DFT results

TaNi2Te3 [P21/m], (10-1) surface / RPBE / adsorption energy of S by RPBE: 1.44 eV
Ti10NbV17S48 [C2/m], (001) surface / RPBE / adsorption energy of S by RPBE: -1.18 eV
phi-In<sub>2</sub>Ag(110) [I4/mcm] / RPBE (remark: relaxed again to a volume 9% larger than its try's) / adsorption energy of S by RPBE: -0.34 eV
Cu<sub>6</sub>Pd [R-3m] / RPBE / adsorption energy of S by RPBE: -1.23 eV
Ag<sub>3</sub>Sb(100) [Pmmn], slab: large / RPBE / adsorption energy of S by RPBE: -0.17 eV
Zn<sub>3</sub>Au<sub>2</sub>Cu<sub>9</sub>Pd<sub>2</sub>Sb<sub>2</sub>(001) [P4mm] / RPBE / adsorption energy of S by RPBE: 0.35 eV
CuSb(11-22) [P6<sub>3</sub>/mmc] / RPBE / adsorption energy of S by RPBE: -0.17 eV
Zn<sub>5</sub>Cu<sub>9</sub>Pd<sub>2</sub>Sb<sub>2</sub>(001) [P4mm], slab: large / RPBE / adsorption energy of S by RPBE: 0.12 eV
Ni<sub>18</sub>SiSb<sub>17</sub> [Cm] / RPBE / adsorption energy of S by RPBE: -1.23 eV
Bi<sub>2</sub>Pt<sub>9</sub>Tm(0001) [P-3m1] / RPBE / adsorption energy of S by RPBE: -1.35 eV
In<sub>2</sub>Cu<sub>3</sub>Pd(01-12) [P-3m1], slab: large / RPBE / adsorption energy of S by RPBE: -1.21 eV